We ran r2SCAN+D3 on Na2Ti3O7 (P21/m) (remark: the highest of several in any direction) and found that its long-wavelength LO phonon frequency ω$_{LO}$ is 966 cm⁻¹.
We ran B3LYP on monoclinic GaTe (C2/m) (remark: it relaxed far from the starting structure; the highest of several in any direction) and found that its long-wavelength LO phonon frequency ω$_{LO}$ is 263 cm⁻¹.
As measured, AlN (P63mc) has a zone-centre LO phonon of 916 cm⁻¹. When wurtzite AlN (P63mc) is calculated with r2SCAN+D3 (remark: the highest of several in any direction), the long-wavelength LO phonon frequency ω$_{LO}$ is 934 cm⁻¹.
When SiP2O7 (Pa-3) is calculated with BLYP (remark: the highest of several), the long-wavelength LO phonon frequency ω$_{LO}$ is 1273 cm⁻¹.
We ran BLYP on rhombohedral chromic oxide (R$\bar{3}$c, #167) (remark: the highest of several in any direction) and found that its long-wavelength LO phonon frequency ω$_{LO}$ is 624 cm⁻¹.
When cadmium silicon diphosphide chalcopyrite is calculated with PBE0 (remark: the highest of several in any direction), the long-wavelength LO phonon frequency ω$_{LO}$ is 518 cm⁻¹.
When anatase titanium(IV) oxide (I4$_1$/amd, #141) is calculated with DFT-LDA (remark: the highest of several in any direction), the long-wavelength LO phonon frequency ω$_{LO}$ is 864 cm⁻¹.
When YbTe (Fm-3m) is measured, the zone-centre LO phonon is 145 cm⁻¹ (IR). When YbTe (Fm-3m) is calculated with vdW-DF-cx (remark: the same as its TO mode, since it is a metal in this method), the long-wavelength LO phonon frequency ω$_{LO}$ is 125 cm⁻¹.
We ran DFT-LDA on orthorhombic potassium tetrathioantimonate (remark: the highest of several in any direction) and found that its long-wavelength LO phonon frequency ω$_{LO}$ is 379 cm⁻¹.
We ran PBE0 on Ca(OH)2 (P-3m1) (remark: the highest of several in any direction) and found that its long-wavelength LO phonon frequency ω$_{LO}$ is 3883 cm⁻¹.
We ran HSE on tetragonal holmium(III) phosphate (I4$_1$/amd, #141) (remark: the highest of several in any direction) and found that its long-wavelength LO phonon frequency ω$_{LO}$ is 1205 cm⁻¹.
We ran PBE+D3 on chalcopyrite ZnSnP2 (I-42d) (remark: the highest of several in any direction) and found that its long-wavelength LO phonon frequency ω$_{LO}$ is 355 cm⁻¹.
When tetragonal strontium molybdate(VI) is calculated with r2SCAN0 (remark: the highest of several in any direction), the long-wavelength LO phonon frequency ω$_{LO}$ is 960 cm⁻¹.
We ran GGA-PBEsol on trigonal bismuth tellurium iodide (P3m1, #156) (remark: the highest of several in any direction) and found that its long-wavelength LO phonon frequency ω$_{LO}$ is 152 cm⁻¹.
When tetragonal potassium hydrogen fluoride is calculated with r2SCAN+rVV10 (remark: the highest of several in any direction), the long-wavelength LO phonon frequency ω$_{LO}$ is 1714 cm⁻¹.
When rock-salt LaS (Fm-3m) is calculated with RPBE (remark: the same as its TO mode, since it is a metal in this method), the long-wavelength LO phonon frequency ω$_{LO}$ is 241 cm⁻¹.